{"compound": "trigonal Li3ScMo2Ir6", "space_group": "#164", "method": "r²SCAN+rVV10", "ρ [g cm⁻³]": 14.04, "E_hull (compound itself excluded from the hull) [meV per atom]": 85}
{"compound": "tetragonal Bi4TaO4(AsO4)3", "space_group": "#81", "method": "r²SCAN+rVV10", "ρ [g cm⁻³]": 8.12, "E_hull (compound itself excluded from the hull) [meV per atom]": 17, "E_coh per atom [eV per atom]": 4.74}
{"compound": "RbCu3O2", "space_group": "P-3m1", "method": "r²SCAN+U", "ρ [g cm⁻³]": 4.42, "E_hull (compound itself excluded from the hull) [meV per atom]": 0}
{"compound": "Fe4CoAlSi4", "space_group": "P4mm", "method": "r2SCAN", "ρ [g cm⁻³]": 6.75, "E_hull (compound itself excluded from the hull) [meV per atom]": 22, "E_coh per atom [eV per atom]": 4.89, "total DOS at the Fermi energy [per eV per atom]": 0.17}
{"compound": "trigonal GaSiAsSe", "space_group": "#164", "method": "vdW-DF3-opt2", "ρ [g cm⁻³]": 4.40, "E_hull (compound itself excluded from the hull) [meV per atom]": 19}
{"compound": "cubic BC", "space_group": "#225", "method": "r2SCAN", "ρ [g cm⁻³]": 3.27, "E_hull (compound itself excluded from the hull) [meV per atom]": 1622, "E_coh per atom [eV per atom]": 5.35, "total DOS at the Fermi energy [per eV per atom]": 0.21}
{"compound": "K6NaMg7H8F13", "space_group": "Pmm2", "method": "r2SCAN", "ρ [g cm⁻³]": 2.60, "E_hull (compound itself excluded from the hull) [meV per atom]": 23, "E_coh per atom [eV per atom]": 3.70}
{"compound": "cubic ScMgRuAu", "space_group": "#216", "method": "PBEsol", "ρ [g cm⁻³]": 9.32, "E_hull (compound itself excluded from the hull) [meV per atom]": 117, "total DOS at the Fermi energy [per eV per atom]": 0.26}